Computed values

According to HSE06, ZrS (P63/mmc) has a calculated bandgap of 0.00 eV. Experimentally, ZrS (NaCl type, Fm-3m) has a band gap of 0 eV (a metal, no gap).
According to HSE06, Rb2IrCl4F2 (#12) has a calculated bandgap of 1.63 eV.
At the HSE06 level, CaNb(PO4)2 (C2/m) shows a calculated bandgap of 2.36 eV.
At the HSE06 level, CsUS3 (#221) shows a calculated bandgap of 1.54 eV.
At the HSE06 level, RbPaAs2O6 (R-3) shows a calculated bandgap of 4.34 eV.
At the HSE06 level, PtZnSn (#62) shows a calculated bandgap of 0.00 eV.
At the r2SCAN level, Sc2Ni2Si (#15) shows a calculated bandgap of 0.00 eV.
According to HSE06, Ba8SrCa3W4O24 (#2) has a calculated bandgap of 4.35 eV.
At the HSE06 level, NpPN (#63) shows a calculated bandgap of 0.00 eV.
At the r2SCAN level, Sc3ZrIn4 (#51) shows a calculated bandgap of 0.00 eV.
According to HSE06, LaCuTa2O7Cl (#123) has a calculated bandgap of 2.80 eV.
At the HSE06 level, Y6Si2SeS3 (#12) shows a calculated bandgap of 0.00 eV.
At the r²SCAN+rVV10 level, Ag3IrBr2Cl6 (#12) shows a calculated bandgap of 0.00 eV.
At the HSE06 level, LiPb2GaBr6 (#146) shows a calculated bandgap of 3.12 eV.
According to r2SCAN, CsAgRu2O8 (#148) has a calculated bandgap of 0.00 eV.
According to r²SCAN+rVV10, NH4(HF)4F (#88) has a calculated bandgap of 8.22 eV.